Calculated properties

Calculations on Be2CdZnTe4 (P3m1) with PBEsol yield an average volume per atom of 26.3 A^3/atom.